When silicon dangling bond with two Si neighbors and one O neighbor, near the interface of a HfO₂/SiO₂ bilayer on Si(001) (0.5 Å into the Si from interface 4, the lower (001) face of Si against SiO2, total charge 0, reaction: Si-H + H′2 → Si-H′ + HH′) is calculated with r²SCAN+rVV10 (remark: one path at one site in one model; the reactants have a lower arrangement; the same calculation in HSE06 missed its lab check), the energy of the initial state relative to the neutral passivated site alone and H2 in the gas is 0.42 eV. When an N dangling bond bonded to two Si, close to the interface of Si₃N₄ on polar GaN faces (2.4 Å into the amorphous Si3N4 from interface 2, the N face, (000-1), of GaN against Si3N4, total charge 0, reaction: N-H + H′2 → N-H′ + HH′) is calculated with HISS (remark: one path at one site in one model; an end point may not be fully relaxed; the path dips below its start; not checked against measurements), the energy of the initial state relative to the neutral passivated site alone and H2 in the gas is 0.34 eV. We ran HSE06 on a Si dangling bond (backed by three O) near the interface of SiO2 on Si0.75Ge0.25(001) strained to Si (3.6 Å into the amorphous SiO2 from interface 2, total charge 0, reaction: Si-H + H′2 → Si-H′ + HH′) (remark: one path at one site in one model; this method missed its lab check) and found that its energy of the initial state relative to the neutral passivated site alone and H2 in the gas is 0.37 eV, its energy of the transition state relative to the neutral passivated site alone and H2 in the gas is 2.72 eV and its energy of the final state relative to the neutral passivated site alone and H2 in the gas is 0.02 eV. We ran RPBE on a •C≡C3 dangling-bond defect centered on a top-layer Si site near the SiO₂/4H-SiC{0001} interface (model 4) (0.9 Å into the 4H-SiC from interface 1, the Si face, (0001), of 4H-SiC against SiO2, total charge 0, reaction: C-H + H′2 → C-H′ + HH′) (remark: one path at one site in one model; the same calculation in HSE06 missed its lab check) and found that its energy of the initial state relative to the neutral passivated site alone and H2 in the gas is 0.50 eV, its energy of the transition state relative to the neutral passivated site alone and H2 in the gas is 4.55 eV and its energy of the final state relative to the neutral passivated site alone and H2 in the gas is 0.50 eV. We ran RPBE on a dangling bond on a Ga atom back-bonded to two As and one O, near the interface between Al₂O₃ and GaAs(001) terminated by Ga (0.8 Å into the GaAs from interface 1, the upper cation-terminated (001) face of GaAs against Al2O3, total charge 0, reaction: Ga-H + H′2 → Ga-H′ + HH′) (remark: one path at one site in one model; the start was held apart, and is no minimum; not checked against measurements) and found that its energy of the initial state relative to the neutral passivated site alone and H2 in the gas is 2.00 eV. We ran HSE06 on a Si dangling bond (backed by three Si, a centre of the Pb family) near the interface of model 2 of the SiO₂/Si(001) interface (1.2 Å into the Si from interface 2, total charge 0, reaction: Si-H + H′2 → Si-H′ + HH′) (remark: one path at one site in one model; the reactants have a lower arrangement; this method missed its lab check) and found that its energy of the initial state relative to the neutral passivated site alone and H2 in the gas is 0.47 eV. We ran r2SCAN on an O dangling bond (backed by one Ge) near the interface of GeO2 on Ge(001) (5.0 Å into the amorphous GeO2 from interface 2, total charge 0, reaction: O-H + H′2 → O-H′ + HH′) (remark: one path at one site in one model; not checked against measurements) and found that its energy of the initial state relative to the neutral passivated site alone and H2 in the gas is -0.05 eV, its energy of the transition state relative to the neutral passivated site alone and H2 in the gas is 2.73 eV and its energy of the final state relative to the neutral passivated site alone and H2 in the gas is -0.05 eV. When a near-interface O dangling bond bonded to three Hf for a-HfO₂ on 1L-WS₂ (1.4 Å into the amorphous HfO2 from interface 2, total charge 0, reaction: O-H + H′2 → O-H′ + HH′) is calculated with RPBE (remark: one path at one site in one model; not checked against measurements), the energy of the initial state relative to the neutral passivated site alone and H2 in the gas is 0.87 eV and the energy of the final state relative to the neutral passivated site alone and H2 in the gas is 0.87 eV. When an Si2=N• dangling bond near the Si₃N₄/Si(001) interface (1.6 Å into the amorphous Si3N4 from interface 1, total charge 0, reaction: N-H + H′2 → N-H′ + HH′) is calculated with r2SCAN (remark: one path at one site in one model; not checked against measurements), the energy of the initial state relative to the neutral passivated site alone and H2 in the gas is 0.60 eV and the energy of the final state relative to the neutral passivated site alone and H2 in the gas is 0.60 eV.